With r²SCAN+SOC, we obtain for a neutral native Ru interstitial (Ru_i) in Ir3RuCa2Si4 (space group P-4m2, tetragonal) (relative to the pure elements, supercell of 40 atoms) (remark: doubtful: it includes the strain energy of another functional's geometry) a formation enthalpy of 3.0 eV. With DFT-r2SCAN, we obtain for the GaCoFeCr(110) surface (space group F-43m, cubic) (4.0-Å-thick slab) (remark: doubtful: it includes the strain energy of another functional's geometry) a γ_surf of 2.2 J/m2. With HISS, we obtain for the SnCdTlKTe4(010) surface (space group I222, orthorhombic) (16.8-Å-thick slab) (remark: doubtful: it includes the strain energy of another functional's geometry) a γ_surf of 0.1 J/m2. With DFT-PBEsol, we obtain for a (100) surface slab of Ga3Pt2Mg4 (~14 Å thick, indexed on the ordered crystal's axes, outermost Mg replaced by In) a WF of 4.3 eV.